Calculated properties

Formula	Space group	System	Theory	Remark	Result	measured
half-Heusler YPtBi	-	-	DFT (LDA)	-	lowest zone-center optical phonon frequency (negative if imaginary) 127.8 cm-1	-
RbGaO$_2$	Fd-3m	(001) biaxial strain, ε = +2%	DFT-PBEsol	-	effective mass of electrons 0.31 m0	-
W$_2$Se$_3$Te	Imm2	Imm2 ordering, 29% unlike pairs	optB88-vdW	-	calculated bandgap energy 0.9 eV	-
Ti$_2$Sn$_3$O$_{10}$	Cmmm	-	DFT-PBEsol	-	calculated bandgap energy 1.5 eV	-
W$_2$NCl$_8$	P-1	-	rev-vdW-DF2	-	maximum first-shell bond length around chlorine 2.644 Å	-
hcp Ni	P6$_3$/mmc	-	DFT (LDA)	doubtful	mean carrier speed at the Fermi energy 2.073 10⁵ m/s	-
BaCaTi$_2$O$_6$	Fm-3m	-	BLYP	-	calculated bandgap energy 1.7 eV	-
beta-FeSO$_4$	-	-	PBE+U	-	formation energy from the elements -1.9 eV/atom	FeSO4 (phase not stated): formation enthalpy = -1.604 eV/atom (298 K)
InGa3Al4N8	Cm	+1.5% uniaxial strain along [001], other dimensions held	DFT-PBEsol	-	hole effective mass (harmonic mean over directions) 0.738 m0; strain-induced change in total energy 2.532 meV per atom; uniaxial stress σ (positive in tension) 4.915 GPa	-
Mo$_4$S$_7$Se	P3m1	biaxially strained by -1.5% in the (0001) plane, cell otherwise fixed	DFT (LDA)	-	effective mass of electrons 0.54 m0	-
Bi$_4$P$_2$Te$_5$Se	P3m1	(10-10) biaxial strain, ε = -1%	PBE+D3(BJ)	-	calculated bandgap energy 0.0 eV	-
Nb$_4$S$_5$Se$_3$	P3m1	-	DFT (LDA)	doubtful	density of states within about 0.4 eV of the Fermi energy 0.703 states/eV per atom	-
Hf2CAs	R-3m	-	DFT-PBE	-	atomic volume 16 Å³ per atom	-
TaSiC$_2$	P6$_3$mc	-	PET-OMat-S (machine-learned potential)	-	Voigt–Reuss–Hill shear modulus 88.55 GPa; E$_{VRH}$ 230.2 GPa; second-order elastic constant C$_{11}$ 343.5 GPa; second-order elastic constant C$_{12}$ 109.9 GPa; second-order elastic constant C$_{13}$ 113.3 GPa; second-order elastic constant C$_{33}$ 367.4 GPa	-
ZrNi$_4$As$_2$	P4$_2$/mnm	(001) biaxial strain, ε = +1%	DFT (r2SCAN)	-	density of states within about 0.4 eV of the Fermi energy 0.705 states/eV per atom	-
WMoS$_2$Se$_2$	P3m1	-	GFN1-xTB (tight binding)	-	atomic volume 18 Å³ per atom	-